Computed values

Calculations on Lu substituting for Ca in CaCrF5 (space group C2/c) (1 in 4) with r2SCAN+rVV10 (remark: doubtful: it includes the strain energy of another functional's geometry) yield a substitution energy of -0.2 eV.

With PET-OMat-S (machine-learned potential), we obtain for Zn at the Co position in monoclinic RuCo2PtAl4 (space group C2/m, No. 12) (1 of 8 replaced) a substitution energy of 1.4 eV.

With BLYP, we obtain for vanadium at the Ta position in L12 TaRh3 (1 of 8 replaced) (remark: doubtful: it includes the strain energy of another functional's geometry) a substitution energy of 0.9 eV.

Calculations on Cu at the Sn position in chalcopyrite zinc tin antimonide (1 of 8 replaced) with r²SCAN yield a substitution energy of 1.3 eV.

Calculations on Sb at the Te position (site 3 of 4) in trigonal Zn2SeTe (space group P3m1, No. 156) (1 of 12 replaced) with BEEF-vdW (remark: doubtful: it includes the strain energy of another functional's geometry) yield a substitution energy of 1.4 eV.

With r2SCAN+rVV10, we obtain for Ti at the vanadium position (site 1 of 2) in triclinic VSb2Se4 (space group P-1, No. 2) (1 of 4 replaced) (remark: doubtful: it includes the strain energy of another functional's geometry) a substitution energy of -0.2 eV.

Calculations on As substituting for O (site 4 of 5) in Sr2Ta2O7 (space group Cmcm) (1 in 28) with MACE-MPA-0 (machine-learned potential) yield a substitution energy of 6.3 eV.

With PET-OMat-S+D3(BJ) (machine-learned potential), we obtain for Cl at the S position in monoclinic Cu2HgSnS2Se2 (space group C2, No. 5) (1 of 8 replaced) a substitution energy of -0.1 eV.

With HSE, we obtain for Pt at the Co position (12-fold site) in hexagonal Co2Al5 (space group P63/mmc, No. 194) (1 of 8 replaced) (remark: doubtful: it includes the strain energy of another functional's geometry) a substitution energy of -1.7 eV.

With r²SCAN, we obtain for Zr at the Sn position in orthorhombic calcium orthostannate (space group Pbam, No. 55) (1 of 4 replaced) a substitution energy of -5.2 eV.

With MACE-MPA-0 (machine-learned potential), we obtain for Au at the Ag position in cubic LaPt4Ag (space group F-43m, No. 216) (1 of 4 replaced) a substitution energy of 0.0 eV.

With MS1, we obtain for Ga substituting for Sb in PdPt2Sb2 (space group R-3m) (1 in 14) (remark: doubtful: it includes the strain energy of another functional's geometry) a substitution energy of 0.2 eV.

Calculations on Se at the Si position in antifluorite magnesium silicide (1 of 16 replaced) with r²SCAN (remark: doubtful) yield a substitution energy of -0.9 eV.

With GGA-PBEsol, we obtain for Se at the O position (site 2 of 2) in scandium aluminate perovskite (1 of 24 replaced) (remark: doubtful: the cell isn't fully relaxed) a substitution energy of 7.4 eV.

Calculations on Sb at the Ti position in cubic Ba2ZrTiO6 (space group Fm-3m, No. 225) (1 of 4 replaced) with DFT-LDA (remark: doubtful: it includes the strain energy of another functional's geometry) yield a substitution energy of 5.8 eV.

With PET-OMat-S (machine-learned potential), we obtain for Se at the S position (site 2 of 10) in triclinic AgZn3InS5 (space group P1, No. 1) (1 of 20 replaced) a substitution energy of 0.2 eV.

Calculations on Cd at the In position in orthorhombic Ba5Pt2In (space group Fmmm, No. 69) (1 of 4 replaced) with GGA-PBEsol yield a substitution energy of 0.4 eV.

With HSE, we obtain for Se at the Bi position in alpha-bismuth telluride (1 of 14 replaced) (remark: doubtful: it includes the strain energy of another functional's geometry) a substitution energy of 2.0 eV.

Calculations on Zr substituting for Te (site 1 of 3) in α-As2Te3 (space group C2/m) (1 in 18) with MS1 (remark: doubtful: it includes the strain energy of another functional's geometry) yield a substitution energy of -0.1 eV.

Calculations on Rh at the Ga position (site 1 of 2) in epsilon-gallium selenide (1 of 16 replaced) with optB88-vdW (remark: doubtful: it includes the strain energy of another functional's geometry) yield a substitution energy of 1.8 eV.

Calculations on Al at the Co position in cubic HfFeCo4 (space group F-43m, No. 216) (1 of 16 replaced) with r²SCAN yield a substitution energy of -0.3 eV.

Calculations on Pd at the Si position in monoclinic Si2CN4 (space group Pc, No. 7) (1 of 8 replaced) with GGA-PBEsol (remark: doubtful: it relaxed to a cell whose proportions differ from the given one's by over 8%) yield a substitution energy of 7.5 eV.

With SevenNet-0 (machine-learned potential), we obtain for Mo at the Ru position in cubic VMnRuZn (space group F-43m, No. 216) (1 of 8 replaced) a substitution energy of 0.7 eV.

With rev-vdW-DF2, we obtain for Sb at the Ge position in tetragonal GeSi4 (space group I41/a, No. 88) (1 of 8 replaced) (remark: doubtful: it includes the strain energy of another functional's geometry) a substitution energy of 1.1 eV.

With DFT-LDA, we obtain for O at the F position in trigonal TlMnAlF6 (space group P312, No. 149) (1 of 18 replaced) (remark: doubtful: it includes the strain energy of another functional's geometry) a substitution energy of 1.4 eV.

With GGA-PBEsol, we obtain for Hf substituting for Y (next to 8 Mg and 6 Y) in SrMg5Y4 (space group P4/mmm) (1 in 16) a substitution energy of 1.0 eV.

With rev-vdW-DF2, we obtain for Bi at the Si position (4-fold site) in tetragonal Sr2Pd4ZnSi3 (space group P-4m2, No. 115) (1 of 12 replaced) (remark: doubtful: it includes the strain energy of another functional's geometry) a substitution energy of 0.3 eV.

With vdW-DF2, we obtain for Cr at the Mn position in tetragonal Sr2MnTe2F2 (space group P-4m2, No. 115) (1 of 4 replaced) (remark: doubtful: it includes the strain energy of another functional's geometry) a substitution energy of 0.8 eV.

With PET-OMat-S (machine-learned potential), we obtain for Pb at the Ga position (site 2 of 3) in orthorhombic Y2PdAu3Ga4 (space group C222, No. 21) (1 of 12 replaced) a substitution energy of 1.1 eV.

With GGA-PBEsol, we obtain for Se at the S position (site 1 of 3) in hexagonal La3MnGaS7 (space group P63, No. 173) (1 of 14 replaced) (remark: not the ground state) a substitution energy of 0.5 eV.

Calculations on O at the B position in tetragonal BaIr2B2 (space group I4/mmm, No. 139) (1 of 10 replaced) with GGA-PBEsol yield a substitution energy of -2.8 eV.

With PBEsol+D3(BJ), we obtain for As at the O position (site 1 of 4) in orthorhombic Sr3Sn2O7 (space group Cmcm, No. 63) (1 of 28 replaced) (remark: doubtful: it includes the strain energy of another functional's geometry) a substitution energy of 6.9 eV.